Calculated properties

## SrNb8O14 (Pbam)
r2SCAN's bands fitted to HSE06's (with spin-orbit coupling) results
Eg used (HSE06+SOC): 0.92 eV

## Cu2ZnSiTe2S2 (C2)
r2SCAN results
r2SCAN high-frequency relative permittivity: 8.77

## Zr3CdO (Cmcm)
r2SCAN results
density ρ: 7.33 g/cc
energy relative to competing phases: 29 meV atom⁻¹
cohesive energy (E_coh): 5.42 eV per atom
electronic DOS g(EF): 0.55 per eV per atom

## HgGa2Se3 (C2/m), temperature: 300, grain: 20
HSE06+D3 results
BTE-calculated κ_latt in the direction of easiest heat flow at 300 K (DFT-HSE06): 4.65 W/m-K
orientation-averaged phonon thermal conductivity at 300 K excluding phonon-isotope scattering (BTE with the HSE06 hybrid functional): 2.39 W/m-K
relative contribution of four-phonon processes to the scattering of heat-carrying modes at 300 K, from the Boltzmann transport equation with HSE06: 17.0 %
HSE06 BTE mean free path Λ50 at 50% thermal conductivity accumulation at 300 K: 37.8 nm
phonon thermal conductivity along a at 300 K from the BTE with HSE06 force constants: 1.07 W/m-K
phononic thermal conductivity κph parallel to the crystallographic b axis at 300 K from the BTE at the HSE06 level: 4.65 W/m-K

## AlTiN2 (R-3m)
isotropic Eliashberg theory in r2SCAN results
isotropic Eliashberg Tc: 2.3 K

## TiO(SO4) (C2/c)
r2SCAN results
formation energy: -2.2 eV per atom
measured: TiO(SO4) (phase not stated): formation enthalpy = -1637 kJ/mol (298 K)

## In2Sb2Te5 (P-3m1), (0001) surface
r2SCAN+rVV10 results
γ_surf: 0.2 J m⁻²

## SrGa2Te4 (I-4)
r2SCAN results
κ_lat along the a axis at 300 K from the phonon Boltzmann equation in r2SCAN: 0.88 W/m-K
lattice contribution to the thermal conductivity along b at 300 K (Boltzmann transport, r2SCAN meta-GGA): 0.88 W/m-K
κph ∥ c (300 K, BTE, r2SCAN): 0.43 W/m-K
mean free path above which phonons carry half of the heat at 300 K (Boltzmann transport, r²SCAN): 15.1 nm
average lattice thermal conductivity κL at 300 K without isotope scattering (Boltzmann transport equation, r2SCAN): 0.74 W/m-K
four-phonon contribution to the total scattering rate of heat-carrying phonons at 300 K (BTE, r2SCAN): 16.6 %

## MgCd3Se4 (I-42m)
HSE06 results
BTE-calculated κ_latt in the direction of easiest heat flow at 300 K (DFT-HSE06): 6.11 W/m-K

## BiTeBr (Pmmn)
r2SCAN+rVV10 results
G: 9 GPa
Young's modulus: 23 GPa

## Ba3(CO3)Cl4 (Pnma)
r2SCAN results
bulk elastic modulus: 35 GPa

## GdScGe (I4/mmm)
r2SCAN results
formation energy: -0.8 eV per atom

## Zr4RhSi (I422), spin-orbit: if heavy
r2SCAN results
electrical resistivity due to phonon scattering at 300 K along the least resistive direction: 42.72 micro-ohm cm
ρ_max/ρ_min over crystal directions: 5.22
phonon contribution to the resistivity at 77 K from Ziman's formula with the r2SCAN functional and any spin-orbit coupling (SOC) correction: 16.24 micro-ohm cm
temperature coefficient of the phonon-limited resistivity at 300 K (r2SCAN, with any spin-orbit correction): 0.355 % per K
Drude relaxation time at 300 K (r2SCAN, with any spin-orbit correction): 7.5 fs
bare plasma frequency from the r2SCAN functional, after any correction for spin-orbit effects: 2.65 eV

## natisite-type Na2TiGeO5
r2SCAN results
computed bandgap energy: 3.9 eV

## Y3RuGe2 (Pnma), (100)-oriented surface
PBEsol results
γ_surf: 1.2 J m⁻²

## KZnAs (P-6m2)
r2SCAN results
r2SCAN electron-phonon coupling constant λ at a doping of 0.05 holes per atom: 0.253
logarithmic average frequency of the Eliashberg function α²F(ω) from r2SCAN with 0.05 doped holes per atom: 16.6 meV
anisotropic Tc at a doping of 0.05 holes per atom (r2SCAN): 0.0 K
r2SCAN-calculated critical temperature for superconductivity at a hole doping level of 0.05 per atom: 0.0 K